Computed values

PBEsol+D3 run on (010) orthorhombic LiSrAs surface (Pnma, orthorhombic), film thickness 9.0 Å finished: valence band maximum below the vacuum level = 2.8 eV
DFT-PBEsol run on monoclinic barium metavanadate (BaV₂O₆) (C2/m, monoclinic), (010) facet, film thickness 3.7 Å finished: valence band maximum below the vacuum level = 6.9 eV
DFT-PBEsol run on (112̄0) rhombohedral BaReF₆ surface (R3̄m, rhombohedral), film thickness 3.7 Å finished: valence band maximum below the vacuum level = 5.1 eV
DFT-PBEsol run on (001) monoclinic BeTlBr₃ surface (C2/m, monoclinic), film thickness 16.3 Å finished: valence band maximum below the vacuum level = 6.5 eV
DFT (r2SCAN) run on (001) wolframite-type iron(III) vanadate surface (P2/c, monoclinic), film thickness 9.5 Å (remark: not the ground state) finished: valence band maximum below the vacuum level = 6.8 eV
HSE12s run on (112̄0) hexagonal Ca₂AgAuAs₂ surface (P6̄m2, hexagonal), film thickness 4.4 Å (remark: doubtful: this k-mesh is coarse for a metal) finished: valence band maximum below the vacuum level = 4.2 eV
rev-vdW-DF2 run on AgGaP2Se6 (P-31c), sheet, 2 layers finished: valence band maximum below the vacuum level = 5.6 eV
HISS run on (110) orthorhombic K₂LiGaAs₂ surface (Cmce, orthorhombic), film thickness 9.6 Å finished: valence band maximum below the vacuum level = 3.7 eV
N12-SX run on Si (P21/m), (010) surface, 9.6 Å film, hydrogen-capped finished: valence band maximum below the vacuum level = 5.3 eV
hybrid DFT (HSE06) run on (010) orthorhombic CsK₂Br₃ surface (Immm, orthorhombic), film thickness 10.3 Å finished: valence band maximum below the vacuum level = 6.6 eV
hybrid DFT (HSE06) run on (100) scandium orthoaluminate perovskite surface (Pnma, orthorhombic), film thickness 7.8 Å finished: valence band maximum below the vacuum level = 7.5 eV
HISS run on (100) tetragonal CaAl₂Se₄ surface (I422, tetragonal), film thickness 11.2 Å finished: valence band maximum below the vacuum level = 7.1 eV
hybrid DFT (HSE06) run on tetragonal cadmium(II) oxide (CdO) (I4/m, tetragonal), (100) facet, film thickness 9.0 Å finished: valence band maximum below the vacuum level = 5.7 eV
DFT-PBEsol run on (100) tetragonal AgCd₂GaS₄ surface (I4̄2m, tetragonal), film thickness 11.5 Å finished: valence band maximum below the vacuum level = 6.3 eV
DFT-PBEsol run on Cd5HgTe6 (C2), (100) surface, 20.7 Å film finished: valence band maximum below the vacuum level = 5.1 eV
TASK run on (100) orthorhombic BeCdSe₂ surface (Pna2₁, orthorhombic), film thickness 6.7 Å finished: valence band maximum below the vacuum level = 6.1 eV
HISS run on (010) orthorhombic Na₅InO₄ surface (Pmmn, orthorhombic), film thickness 11.4 Å finished: valence band maximum below the vacuum level = 4.9 eV
hybrid DFT (HSE06) run on (110) tetragonal NaCuC₂ surface (P4/mmm, tetragonal), film thickness 7.9 Å finished: valence band maximum below the vacuum level = 5.9 eV
DFT-PBEsol run on monoclinic potassium nitrite (KNO₂) (P2₁/c, monoclinic), (001) facet, film thickness 16.8 Å finished: valence band maximum below the vacuum level = 5.1 eV
DFT (LDA) run on monoclinic Bi₂Sb₂S₃Te₃ (P2/m, monoclinic), sheet, 2-layer stack finished: valence band maximum below the vacuum level = 5.1 eV
LAK run on CdI2-type VBr2 (P-3m1), sheet, 4 layers (remark: not the ground state) finished: valence band maximum below the vacuum level = 5.4 eV
DFT-PBEsol run on (112̄0) trigonal KMgSbCl₆ surface (P312, trigonal), film thickness 13.4 Å finished: valence band maximum below the vacuum level = 6.8 eV
DFT (r2SCAN) run on orthorhombic phosphorus(V) bromide (PBr₅) (Pbcm, orthorhombic), (001) facet, film thickness 8.4 Å finished: valence band maximum below the vacuum level = 6.3 eV
DFT (LDA) run on BeHgS2 (Pmn21), (100) surface, 7.4 Å film finished: valence band maximum below the vacuum level = 6.3 eV